Simulation summary

- CuNbZn [P-6m2]: hybrid DFT (HSE06) lowest zone-centre optic mode frequency (negative when imaginary) 74.54 cm-1